We ran r2SCAN, from the Fermi surface on Sc5NbRu6 (P-3m1) and found that its mean plasma frequency is 5.38 eV.
When ZrPd6Zn (P4/mmm) is calculated with r2SCAN, from the Fermi surface, the mean plasma frequency is 3.94 eV.